Calculated properties

According to PBEsol, Ta3Nb3Ga2 (#25) has a density of states within about 0.2 eV of the Fermi level of 1.392 states/eV per atom.
According to RPBE, B1 lanthanum arsenide (remark: doubtful) has a density of states within about 0.2 eV of the Fermi level of 0.066 states/eV per atom.
At the LDA level, CoGeH3 (#63) (on the lattice of CoSnH3) shows a density of states within about 0.2 eV of the Fermi level of 0.431 states/eV per atom.
At the revPBE level, TiO (titanium monoxide) (#187) (remark: doubtful) shows a density of states within about 0.2 eV of the Fermi level of 0.031 states/eV per atom.
At the PBE level, Ru3Ni (Immm) (at 4.5 GPa) shows a density of states within about 0.2 eV of the Fermi level of 1.085 states/eV per atom and a mean Fermi velocity of 3.530 10⁵ m/s.
According to PBEsol, PtPdGeSi (P21) has a density of states within about 0.2 eV of the Fermi level of 0.268 states/eV per atom.
According to r²SCAN+rVV10, WVO4 (#65) has a density of states within about 0.2 eV of the Fermi level of 0.538 states/eV per atom.
At the r2SCAN level, PbSrTa2O6 (#123) (remark: doubtful) shows a density of states within about 0.2 eV of the Fermi level of 0.364 states/eV per atom.
At the revTPSS level, Ca2TiNbO6 (#123) (on the lattice of Pb2TiNbO6) shows a density of states within about 0.2 eV of the Fermi level of 0.208 states/eV per atom.
At the PBE level, PbCaFeTaO6 (F-43m) (at 9 GPa) shows a density of states within about 0.2 eV of the Fermi level of 0.393 states/eV per atom and a spin polarisation near the Fermi level of -100 %.
At the rSCAN level, TiTa2Si6 (#21) shows a density of states within about 0.2 eV of the Fermi level of 0.229 states/eV per atom.
At the LDA level, PtPdTe2Se2 (#6) (at 1.5 GPa) shows a density of states within about 0.2 eV of the Fermi level of 0.427 states/eV per atom.
At the LDA level, Ru2NiCu (#8) (on the lattice of Co2NiCu) shows a density of states within about 0.2 eV of the Fermi level of 0.883 states/eV per atom and a mean Fermi velocity of 3.124 10⁵ m/s.
At the PBEsol level, Fe2CoPd5 (#123) (remark: doubtful: the average over energy may be far from the value at the Fermi level itself, and can even change the other way) shows a density of states within about 0.2 eV of the Fermi level of 0.698 states/eV per atom and a spin polarisation near the Fermi level of -54.75 %.
At the r2SCAN level, W2Te (P-3m1) shows a density of states within about 0.2 eV of the Fermi level of 0.808 states/eV per atom.
At the r2SCAN level, Zr3Si2 (#127) (on the lattice of La3Si2) shows a density of states within about 0.2 eV of the Fermi level of 1.110 states/eV per atom.
At the PBEsol level, Fe4N (tetrairon nitride) (#166) shows a density of states within about 0.2 eV of the Fermi level of 1.053 states/eV per atom, a spin polarisation near the Fermi level of 2.66 % and an energy relative to the P-43m structure of -158.7 meV/atom.
According to optB88-vdW, Pt3Se4Te2 (C2/m) (at 1.5 GPa) (remark: doubtful) has a density of states within about 0.2 eV of the Fermi level of 0.297 states/eV per atom.
According to r2SCAN, In4NAs3 (#65) has a density of states within about 0.2 eV of the Fermi level of 0.390 states/eV per atom.
According to LDA, PdNiZnAg (#8) has a density of states within about 0.2 eV of the Fermi level of 0.627 states/eV per atom and a mean Fermi velocity of 4.302 10⁵ m/s.
At the LDA level, Nb2SSe3 (#156) shows a density of states within about 0.2 eV of the Fermi level of 0.866 states/eV per atom.
According to PBE, Ta2Ag (#140) has a density of states within about 0.2 eV of the Fermi level of 0.801 states/eV per atom.
At the rev-vdW-DF2 level, VMoS3Se (P3m1) shows a density of states within about 0.2 eV of the Fermi level of 0.293 states/eV per atom, a spin polarisation near the Fermi level of -24.33 % and a largest spin moment on one atom of 0.699 μB.
At the LDA level, PdSe2 (P-3m1) (on the lattice of PdTe2) shows a density of states within about 0.2 eV of the Fermi level of 0.438 states/eV per atom and a mean Fermi velocity of 4.054 10⁵ m/s.